Within RPBE//rev-vdW-DF2, the rhodium (111) surface with adsorbed AlF (1.01 nm² cell) (remark: not checked against measurements; lies above a mixture of thinner and denser layers in rev-vdW-DF2) is found to have a mean adsorption energy per adsorbate (negative if bound) (4.0 per nm²) of -2.97 eV, a mean adsorption energy per adsorbate (negative if bound) (6.0 per nm²) of -2.94 eV and a mean adsorption energy per adsorbate (negative if bound) (9.9 per nm²) of -2.93 eV.
Within r2SCAN+rVV10 with PBEsol's Born charges and ε∞, (Y, H) co-doped anatase TiO2 (1 Y_Ti + 1 H_i in 8 f.u.) (lowest arrangement found, stress-free, space group P1, the ideal anatase cell's axes a ≤ b, single domain at 0 K and fixed strain) (remark: this method missed its lab check; functionals disagree over twofold along one direction; the cell is polar, so this may be a frozen ferroelectric's response) is found to have a mean static permittivity of 56.2, a static permittivity along a of 41.0, a static permittivity along b of 103 and a static permittivity along c of 24.2.
C adatom overlayer on Ru(10-11) (0.93 nm² cell) was studied in rev-vdW-DF2 (remark: lies above a mixture of thinner and denser layers in rev-vdW-DF2), where its mean formation energy per adsorbate (9.7 per nm², against CH4(g) and H2(g)) equals 1.47 eV.
Within PBEsol ΔSCF on r2SCAN+rVV10 geometries, a Cl atom (in ClMoO2; bonded to Mo, and to Ti of the surface) of the adsorbed product of the step MoO2Cl2 → MoO2Cl* + Cl* on clean TiN(100) (coverage 0.86 per nm²) (remark: not checked against measurements; the product may have lower forms) is found to have a core-level Cl 2p3/2 binding-energy shift (relative to Cl bonded to Mo in gaseous MoO2Cl2, after adding the adsorbate-free surface's work function) of -4.17 eV.
Within r2SCAN+rVV10, the reaction O-H* + Hf(NEtMe)4 → O-Hf(NEtMe)3* + HNEtMe (Hf(NEtMe)4 = tetrakis(ethylmethylamido)hafnium) at a full inhibitor layer of butanethiol (bound by BuSH + OH* → C4H9S* + H2O; 3.3 per nm²) on a-HfO2 slab with 6.7 surface OH per nm² (1.19 nm² cell) (remark: not checked against measurements; from a constrained structure, not a true saddle; one patch of a glass that a learned potential made) is found to have a transition-state energy (relative to the separated reactants) of 0.62 eV, an activation barrier (from the adsorbed state) of 1.47 eV and a shift of the transition-state energy by the inhibitor (inhibited less uninhibited surface, each at its best site) of 2.78 eV.
Within HSE06, F on O's site next to Li on Zn's site in wurtzite ZnO [P63mc] (in its lowest form at each charge) (remark: not checked against measurements) is found to have a change in formation energy at a hydrostatic volume change of -1.5% (charge 0) of 1 meV, a change in formation energy at a hydrostatic volume change of +1.5% (charge 0) of -10 meV, a change in formation energy at -2% biaxial strain in the (001) plane (charge 0) of 4 meV, a change in formation energy at +2% biaxial strain in the (001) plane (charge 0) of -48 meV, a change in formation energy at -1% strain under uniaxial stress along [100] in the most favourable orientation (charge 0) of -2 meV and a change in formation energy at +1% strain under uniaxial stress along [100] in the most favourable orientation (charge 0) of -7 meV.
the gas-phase dissociation Mo(CO)5(CNMe)⁺ → Mo(CO)5⁺ + CNMe (CNMe: methyl isocyanide) was studied in ωB97M-V//ωB97X-D3(BJ) (remark: not checked against measurements; far from the other functionals), where its dissociation energy at 0 K equals 2.46 eV.
Within LC-ωPBE-D3(BJ)/SMD//B3LYP-D4, the aqueous oxidation of the Si-Si bond of Si(SiH3)2F-SiH3 (a cluster model of silicon) by peracetic acid (3 further explicit waters, etchant at 1 mol/L, multistep oxidation) (remark: this method missed its lab check) is found to have a Gibbs energy of the reactant complex relative to the separated reactants (25 °C) of 24.5 kJ/mol, a Gibbs energy of the intermediate relative to the separated reactants (adduct, 25 °C) of 46.8 kJ/mol, a Gibbs energy of the second transition state relative to the separated reactants (Si-O forms, Si-Si breaks, O-O breaks and 2 H transfers, 25 °C) of 97.7 kJ/mol and a Gibbs energy of the product complex relative to the separated reactants (25 °C) of -492.3 kJ/mol.
Within r2SCAN+SOC + Boltzmann transport with a constant relaxation time, NaSn2As2 [R-3m, #166] (r2SCAN structure) (remark: the same calculation in r2SCAN missed its lab check on Hall coefficients for a constant mean free path; without dispersion, so weakly bound layers or chains may lie too far apart; the mean Hall coefficient's sign depends on the scattering that is assumed; so anisotropic that a polycrystal's value can lie far from the mean) is found to have an ordinary weak-field Hall coefficient at 295 K (negative if electron-like) (field along a) of -8.32 ×10⁻¹⁰ m³/C, an ordinary weak-field Hall coefficient at 295 K (negative if electron-like) (field along c) of -5.36 ×10⁻¹⁰ m³/C and an ordinary weak-field Hall coefficient at 295 K (negative if electron-like) (averaged over directions) of -7.33 ×10⁻¹⁰ m³/C.
Within r2SCAN+rVV10, pseudomorphic Al on bare MgO(100) (remark: this method missed its lab check on wetting) is found to have an energy per atom to add monolayer 1 from the unstrained bulk metal (negative if it wets) of 0.94 eV, an energy per atom to add monolayer 2 from the unstrained bulk metal of 0.14 eV, an energy per atom to add monolayer 3 from the unstrained bulk metal of 0.07 eV, a change in surface energy from the first monolayer, against the bulk metal of 1.72 J/m² and a binding energy per atom of the first monolayer against free atoms (positive if bound) of 2.80 eV.
Within r²SCAN, an O vacancy holding one H in amorphous InGaZnO4 (cooled at 3 K/ps) (charge +1, with H bonded to Ga at 1.61 Å, In at 1.99 Å, and 2.52 Å from the nearest O) (remark: a learned potential made the glass; this method's wavenumbers just missed their lab check) is found to have a highest harmonic wavenumber of H of 1805 cm-1 and a Bader charge of H of -0.47 e.
MgCp2 adsorbed on α-cristobalite SiO2(101) with 4.9 Si-CH3 per nm² (coverage 0.61 per nm², intact) was studied in ωB97M-V//r2SCAN+rVV10 (remark: not checked against measurements), where its adsorption energy (negative if bound) equals -0.60 eV.
Within r2SCAN+rVV10, SiH4 adsorbed on diamond(111), with one H on each top C atom (coverage 1.14 per nm², intact) (remark: not checked against measurements) is found to have an adsorption energy (negative if bound) of -0.17 eV.
Within r2SCAN+rVV10, one Cl2 molecule in low-k organosilicate glass (SiCOH) with a 1:3 CH3:Si ratio (Si30C10O55H30 supercell) (at one cell's bottleneck, in a ring of 13 Si and 13 O atoms, centred 1.66 Å from the nearest atom of the undisturbed glass, closest contact Cl to H 2.61 Å, at the transition state) (remark: the glass is a bond-switching model; a lower path may be missing) is found to have a Bader charge of the molecule of 0.01 e, a bond length in the molecule of 1.973 Å, a largest displacement of an atom of the glass of 2.29 Å and a strain energy of the glass of 0.86 eV.
One Ar atom in porous organosilica glass (SiCOH) with Me/Si = 2/3 (simulation cell: Si27C18O45H54) (at one cell's bottleneck, centred 2.52 Å from the nearest atom of the undisturbed glass, closest contact Ar to H 2.83 Å) was studied in r2SCAN+rVV10 (remark: not checked against measurements; the glass is a bond-switching model), where its barrier to permeation (highest point of the easiest path through the glass, relative to the free gas) equals -0.10 eV, its barrier to diffusion (highest point of the easiest path through the glass, relative to the lowest site) equals 0.10 eV and its zero-point correction to the barrier to permeation equals 0.01 eV.
Within PBE0-D3(BJ)/SMD//B3LYP-D4, the aqueous cleavage of the Ga-O bond of Ga(OH)2(H2O)-OGa(OH)2(H2O) (a cluster model of Ga2O3) by HCl (3 further explicit waters, etchant at 1 mol/L, its parts already together, a path on which the metal first binds the new group) (remark: this method missed its lab check; includes the metal's uptake of water; the metal may hold too few waters; forms with a further bridge, which can be much lower, were left out) is found to have a Gibbs energy of the reactant complex relative to the separated reactants (25 °C) of -32.3 kJ/mol, a Gibbs energy of the first transition state relative to the separated reactants (Ga-Cl forms, 25 °C) of -9.8 kJ/mol, a Gibbs energy of the intermediate relative to the separated reactants (with the bond whole and a new group other than water on the metal, 25 °C) of -49.4 kJ/mol, a Gibbs energy of the second transition state relative to the separated reactants (Ga-O breaks, 25 °C) of -17.7 kJ/mol and a Gibbs energy of the product complex relative to the separated reactants (25 °C) of -34.7 kJ/mol.
Within ωB97M-V//ωB97X-D3(BJ), gaseous La(OH)3 (name: trihydroxolanthanum) (remark: not checked against measurements) is found to have a vertical ionization energy of 10.34 eV, an adiabatic ionization energy of 9.18 eV, a vertical electron affinity of 0.07 eV, an adiabatic electron affinity of 0.17 eV and an anion vertical detachment energy of 0.32 eV.
Al_{Si}-V_{N} in disilicon dinitride oxide [Cmc2_1, #36] (charge +1, spin 1/2, about C1 symmetry, nucleus: Si with 1 O at 1.59 Å and 2 N at 1.69 Å, 3.12 Å from the atom with the most spin) was studied in r2SCAN on HSE06 geometries (remark: this charge is never the stable one; not fully relaxed), where its net spin on the atom (in its Voronoi cell) equals 0.269 electrons.
Within rev-vdW-DF2, the reaction CH3NH2* → CH3NH* + H* on Ni-terminated δ-Ni2Si(100) (axes b < a < c) (remark: this method missed its lab check) is found to have an activation barrier from the adsorbed reactant of 1.39 eV and an energy of the transition state relative to the gas-phase reactant of -0.05 eV.
Within HSE06 on r2SCAN geometries, indium arsenide [F-43m, #216] (in tension along [111], other stresses relaxed) (remark: the same calculation in r2SCAN missed its lab check) is found to have an ideal tensile strength (estimated at r2SCAN's peak strain) of 10.4 GPa.
C2H4 adsorbed on Si(110), with one H on each top Si atom (coverage 0.80 per nm², intact) was studied in HSE06-D3//r2SCAN+rVV10 (remark: not checked against measurements; at best metastable, as a reacted form is lower in r2SCAN+rVV10), where its adsorption energy (negative if bound) equals -0.20 eV.
substitutional hydrogen on an oxygen site (H_O) in amorphous In2O3 (charge -1, with H bonded to In at 1.84 Å, In at 2.18 Å, and 2.68 Å from the nearest O) was studied in r²SCAN (remark: a learned potential made the glass; this method's wavenumbers just missed their lab check), where its highest harmonic wavenumber of H equals 1383 cm-1 and its Bader charge of H equals -0.47 e.
Within transition-state theory on optB88-vdW//r2SCAN+rVV10, MoO2Cl2 adsorbed on a full inhibitor layer of (dimethylamino)trimethylsilane (bound by SiMe3(NMe2) → SiC5H14N* + ½ H2; 1.8 per nm²), less one molecule per cell, on pristine Pt(111) (1.67 nm² cell, gas at 10 Pa) (remark: not checked against measurements; with estimated vibrations) is found to have a log10 of the equilibrium fractional coverage by the intact molecule, ignoring reactions (400 °C) of -5.0.
SiF3* → SiF2* + F* on the Si-terminated TaSi2(10-12) surface was studied in harmonic transition-state theory on r2SCAN+rVV10//rev-vdW-DF2 (remark: the same calculation in rev-vdW-DF2 missed its lab check on barriers), where its log10 of the forward rate constant in s⁻¹ (200 °C) equals 8.1, its log10 of the forward rate constant in s⁻¹ (300 °C) equals 9.1 and its log10 of the forward rate constant in s⁻¹ (400 °C) equals 9.8.
CrB-type niobium monoboride was studied in r2SCAN+SOC (remark: not checked against measurements), where its Fermi surface area summed over both spins equals 21.0 Å⁻², its mean Fermi velocity equals 6.92 ×10⁵ m/s and its density of states at the Fermi level equals 0.228 states/(eV atom).
Within r2SCAN-D4//ωB97X-D3(BJ), the gas-phase dissociative electron attachment e⁻ + PH(OMe) → P(OMe) + H⁻ (remark: not checked against measurements) is found to have a thermochemical threshold energy at 0 K of 2.39 eV.
An In atom (bonded to 6 O; 3.12 Å from the defect) at interstitial H (charge -1; as H on metal; nearest metals In at 1.9 Å, In at 2.0 Å, In at 2.8 Å, In at 3.1 Å and In at 3.4 Å) in amorphous multicomponent oxide with In, Ga and Zn cations in a mole ratio of 2:2:1 was studied in r²SCAN (remark: not checked against measurements; a learned potential made the glass; usually not the lowest form at this charge; without the cell's charged background, about 0.2 eV higher per unit of positive charge; with the core hole its sign may differ), where its initial-state In 1s binding-energy shift (relative to its element's mean in the defect-free film) equals -0.12 eV and its initial-state In 1s binding-energy shift (relative to the same atom without the defect) equals 0.06 eV.
Within PW6B95-D3(BJ)//ωB97X-D3(BJ), the gas-phase reaction H2O + Si(OCH3)(OSiH3)3 → Si(OH)(OSiH3)3 + CH3OH (second reactant: a molecular model of a methoxy group; surface modeled: silica) (remark: not checked against measurements) is found to have an activation enthalpy at 298 K (from separated reactants, singlet path) of 274.6 kJ/mol.
Within HSE06-D3(BJ)//r2SCAN+rVV10, the reaction N-H* + HfCl4 → N-HfCl3* + HCl on amorphous Si3N4 with F and NH surface densities of 4.3 and 4.3 nm⁻², respectively (1.16 nm² cell) (remark: not checked against measurements; its edge-sharing tetrahedra may be unusually reactive; one patch of a glass that a learned potential made; the slab has a lower form) is found to have a reaction energy (from the separated reactants to the adsorbed products) of -0.24 eV, a reaction energy (from the separated reactants to the separated products) of 0.11 eV and a desorption energy of the gaseous product of 0.35 eV.
Within r2SCAN-D4//ωB97X-D3(BJ), the gas-phase dissociative electron attachment e⁻ + TiClBr3 → TiClBr2 + Br⁻ (remark: not checked against measurements) is found to have a thermochemical threshold energy at 0 K of 0.19 eV.
gaseous OsOF4 (name: tetrafluorooxoosmium) was studied in ωB97X-D3(BJ), where its Hirshfeld charge on the Os atom equals 0.86 e, its Hirshfeld charge on the O atom equals -0.11 e and its Hirshfeld charge on each F atom equals -0.19 e.
Within B3LYP-D4/C-PCM, the first transition state in the aqueous cleavage of the Si-N bond of Si(NH2)2-NH in the ring Si(NH2)2NH(SiH2NH)2 (a cluster model of silicon nitride) by H3PO4 (3 further explicit waters, etchant at 1 mol/L, associative path; at this point: Si-O forms) is found to have a Si-N distance (bond to the leaving group) of 1.708 Å, a magnitude of the imaginary frequency of 78 cm-1, a Si-O distance (forming bond) of 2.437 Å and an angle between the forming bond and the bond to the leaving group of 88 degrees.